First-principles data

| Crystal | Symmetry | Case | Method | Remark | Surface energy γ [J/m2] |
|---|---|---|---|---|---|
| PdAu4Ag4 | #139 | (110) slab, 12.2 Å thick film | EAM (force field) | - | 0.91 |
| Ir8Cu | #139 | (100) slab, 16.2 Å thick film | r2SCAN+SOC | doubtful: it includes the strain energy of another functional's geometry | 3.03 |
| Tl2PtCl4Br2 | #139 | (101) slab, 17.1 Å thick film | r2SCAN | - | 0.08 |
| Au4GaSnSb2 | I4/mmm | (100) surface, 11.2 Å film | LDA | doubtful: it includes the strain energy of another functional's geometry | 0.70 |
| In3Ga2P3Sb2 | Cm | (010) surface, 4.2 Å film | HISS | doubtful: it includes the strain energy of another functional's geometry | 0.48 |
| TiWN | #109 | (110) slab, 8.9 Å thick film | r2SCAN+SOC | - | 3.06 |
| MgPdGa | #107 | (100) slab, 8.1 Å thick film | rMS-RPBEl | doubtful: it includes the strain energy of another functional's geometry | 1.28 |
| TiNbAlN | #187 | (11-20) slab, 4.5 Å thick film | PBEsol | - | 2.40 |
| PdAu2Al6 | #71 | (001) slab, 19.0 Å thick film | HSEsol+SOC | doubtful: it includes the strain energy of another functional's geometry | 1.42 |
| AuPd2InSn2 | #164 | (11-20) slab, 4.6 Å thick film | PET-MAD-S 1.6 (machine-learned potential) | - | 0.72 |
| ZnP2 | #33 | (010) slab, 7.6 Å thick film | r2SCAN | - | 1.20 |
| InAl4As4Sb | #160 | (11-20) slab, 6.2 Å thick film | HSE06 | - | 0.71 |
| Co2PdNi | #187 | (11-20) slab, 3.8 Å thick film | HSE06 | doubtful: it includes the strain energy of another functional's geometry | 1.44 |
| NaCrF6 | #225 | (001) slab, 8.1 Å thick film | r2SCAN+rVV10 | doubtful: the reference from which the result counts may be unsound | 0.05 |
| AgTlI2 | #140 | (101) slab, 11.1 Å thick film | PBEsol | - | 0.12 |
| Sr2SiO4 | #70 | (001) slab, 9.7 Å thick film | r2SCAN+D4 | doubtful: it includes the strain energy of another functional's geometry | 0.89 |
| orthorhombic ZnGeN2 | Pna21 | (010) surface, 12.8 Å film | PBEsol | - | 1.82 |
| Mo3IrPt2 | #10 | (100) slab, 4.9 Å thick film | HSE06 | doubtful: it includes the strain energy of another functional's geometry | 2.53 |
| YTlSSe | #186 | (11-20) slab, 6.0 Å thick film | r2SCAN+SOC | doubtful: it includes the strain energy of another functional's geometry | 0.67 |
| CsHg2GaTe4 | I222 | (001) surface, 4.7 Å film | r2SCAN | - | 0.12 |
| KBiSe2 | #160 | (11-20) slab, 6.3 Å thick film | r2SCAN | - | 0.46 |
| Sr2Pt2InSn3 | #8 | (010) slab, 4.4 Å thick film | PBEsol | - | 0.92 |
| Ta2WGe3Si3 | #5 | (001) slab, 13.2 Å thick film | PET-MAD-S 1.6 (machine-learned potential) | - | 1.82 |
| CaMnRhP2 | #119 | (100) slab, 3.9 Å thick film | HSE06 | doubtful: it includes the strain energy of another functional's geometry | 0.54 |
| Ta5Co | Cmmm | (100) surface, 9.1 Å film | HSE06 | doubtful: it includes the strain energy of another functional's geometry | 2.44 |
| LaAgSeTe | #166 | (11-20) slab, 9.5 Å thick film | HSE06 | - | 0.41 |
| Sc4RhNi2 | #166 | (0001) slab, 21.6 Å thick film | SevenNet-l3i5 (machine-learned potential) | - | 0.54 |
| Zr2FeSi2 | C2/m | (010) surface, 7.7 Å film | HSE06 | doubtful: it includes the strain energy of another functional's geometry | 1.83 |
| Au3In4Sn2 | #119 | (100) slab, 7.0 Å thick film | r2SCAN | doubtful: the cell's symmetry or starting geometry may have kept it from a lower structure | 0.62 |
| KZnP | P63/mmc | (11-20) surface, 6.1 Å film | GAM | doubtful: it includes the strain energy of another functional's geometry | 0.46 |
| Co3Ga2Al | #123 | (110) slab, 6.0 Å thick film | r2SCAN | - | 1.95 |
| Si7C | #121 | (100) slab, 7.8 Å thick film | MACE-MPA-0 (machine-learned potential) | - | 1.36 |